Calculated properties

PET-OMAD-S (machine-learned potential) gives hexagonal Mo₂Al₂C (P6₃/mmc) (remark: without LO-TO splitting) a highest optical phonon frequency at Γ of 666 cm^-1.
SevenNet-l3i5 (machine-learned potential) gives tetragonal Mn₂Zr₂CSi₂ (I4/mmm) an elastic constant C44 of 34.97 GPa, a Poisson's ratio (Voigt–Reuss–Hill average) of 0.344, a speed of sound (longitudinal, polycrystalline) of 5.870 km/s, a polycrystalline shear wave velocity of 2.860 km/s and a θD from the mean sound velocity of 394.2 K.
MACE-MPA-0 (machine-learned potential) predicts that cubic HfRhAgSn (F-43m) has an elastic constant C11 of 141.2 GPa, an elastic constant C12 of 142.2 GPa and an elastic constant C44 of 63.91 GPa.
DFT-PBEsol gives rhombohedral BaSrTl₂I₆ (R3) (+3% [0001] uniaxial strain) a calculated minimum vertical band gap of 3.246 eV.
hybrid DFT (HSE06) gives monoclinic H₄MnO₂Cl₂ (C2/m) (+3% axial strain along [001] at fixed cross-section) (remark: not the ground state) a magnetic moment of 0.56 μB/atom.
PET-OMAD-S (machine-learned potential) predicts that CsCuAs (C2/m) (-1% biaxial strain in the (100) plane) has a ΔE vs. the undeformed cell of 1.056 meV/atom and a mean in-plane normal stress in the tension-positive convention of -0.572 GPa.
DFT (r2SCAN) predicts that monoclinic Mg₂Zn₆SeSTe₆ (Cm) has a conduction-band effective mass of 0.14 m₀.
DFT (r2SCAN) predicts that monoclinic BT2 (C2/m) has a shortest O–neighbor distance in the first coordination shell of 1.729 Å and a maximum first-shell bond length around oxygen of 2.163 Å.
HISS gives monoclinic C₁₄H₂₄Pb₂ (C2/m) (remark: doubtful) a conduction-band effective mass of 2.42 m₀.
When Se (amorphous) is measured, the longitudinal speed of sound is 1.83 km/s and the transverse speed of sound is 0.96 km/s (290 K). When Se (hexagonal, P3121) is measured, the Debye temperature is 150 K. MACE-MPA-0 (machine-learned potential) gives cubic elemental selenium (Pm-3m) a speed of sound (longitudinal, polycrystalline) of 3.948 km/s, a polycrystalline shear wave velocity of 1.603 km/s and a θD from the mean sound velocity of 188.7 K.
MACE-MPA-0 (machine-learned potential) gives K2Mn2STeSe (Cm) a formation energy of -0.78 eV per atom.
HSE06+D3 predicts that monoclinic C₆H₁₈Si₂Se (C2/c) has a ⟨d⟩ from the Se site to its 2 NNs of 2.298 Å.
HSE06+D3 predicts that orthorhombic ZrSnTe₄ (Cmc2₁) (+2.25% axial strain along [010] at fixed cross-section) has a calculated energy band gap of 0.72 eV.
DFT-PBEsol gives monoclinic Ge₃Sn₃S₄Se₂ (C2/m) a ⟨d⟩ from the Ge site to its 6 NNs of 2.738 Å.
r²SCAN+D3(BJ) predicts that trigonal VSn₄Te₁₀ (P-3m1) (-3% [11-20] uniaxial strain) (remark: doubtful: it relaxed to a cell whose proportions differ from the given one's by over 8%) has a V/N of 30.9 Å3/atom.
DFT (r2SCAN) gives monoclinic HfTaW₂C₄ (C2/m) ((001) plane strained biaxially by +0.8%) a V/N of 11.2 Å3/atom.
r²SCAN+rVV10 gives hexagonal TaMo₃Se₈ (P-6m2) ((0001) plane strained biaxially by +1.6%) a mean density of states in a window of roughly ±0.4 eV centred on EF of 0.196 states/eV per atom.
hybrid DFT (HSE06) gives tetragonal Cs₂CdTiO₄ (I-4) a formation energy of -2.10 eV per atom.
DFT-PBEsol predicts that cubic perovskite potassium trifluorozincate ((110) plane strained biaxially by +2.4%) has a calculated minimum vertical band gap of 5.136 eV.
DFT (r2SCAN) gives orthorhombic La₃ScBiSb₃ (Amm2) a mean density of states in a window of roughly ±0.2 eV centred on EF of 0.103 states/eV per atom.
rVV10 predicts that beta-KrF2 (P42/mnm) (at 2 GPa) has a calculated minimum vertical band gap of 2.485 eV.
r²SCAN+D3(BJ) predicts that orthorhombic C₂H₂N₂S (Pnma) has a conduction-band effective mass of 1.79 m₀.
DFT (r2SCAN) predicts that In6N5As (P31m) (-1.6% uniaxial strain along [11-20]) has a ΔE vs. the undeformed cell of 1.890 meV/atom and a uniaxial normal stress (compression negative) of -2.098 GPa.
optPBE-vdW gives cubic ZrRuCoGa (F-43m) a lowest ω_opt(Γ) (< 0 if imaginary) of 180.5 cm^-1.